DFT results

We ran harmonic transition-state theory on RPBE//rev-vdW-DF2 on the reaction CH3OH* → CH2OH* + H* on Ru(10-15) and found that its log10 k_fwd (s⁻¹) at 200 °C is 6.7, its log10 k_fwd (s⁻¹) at 300 °C is 7.5, its log10 k_fwd (s⁻¹) at 400 °C is 8.2, its log10(k_rev/s⁻¹) at 300 °C, per site at unit coverages is 4.9 and its log10 γ at 300 °C, γ = reaction probability per gas-surface collision is -5.4.

We ran harmonic transition-state theory on r2SCAN+rVV10//rev-vdW-DF2 on the reaction CHCCH* → CHC* + CH* on Mo(321) (remark: the same calculation in rev-vdW-DF2 missed its lab check on barriers) and found that its log10 k_fwd (s⁻¹) at 200 °C is 6.0, its log10 k_fwd (s⁻¹) at 300 °C is 7.4, its log10 k_fwd (s⁻¹) at 400 °C is 8.3 and its log10(k_rev/s⁻¹) at 300 °C, per site at unit coverages is 1.7.